We ran GFN1-xTB (tight binding) on GeSi₄C₅ (P3m1) and found that its hole effective mass (harmonic mean over directions) is 0.794 m_0.
We ran PBE on Al₆P₂As₃Sb (Cm) (+1.6% uniaxial strain parallel to [001]) and found that its hole effective mass (harmonic mean over directions) is 0.282 m_0, its strain energy is 2.413 meV/atom and its longitudinal stress in uniaxial tension (+) or compression (−) is 2.049 GPa.
When high cristobalite (silica) (+2.4% uniaxial strain parallel to [001]) is calculated with GLLB-SC (remark: doubtful), the hole effective mass (harmonic mean over directions) is 1.406 m_0.
When lead titanate (Pm3̄m) (keeping the PbHfO₃ lattice) is calculated with PBEsol (remark: doubtful), the hole effective mass (harmonic mean over directions) is 1.715 m_0.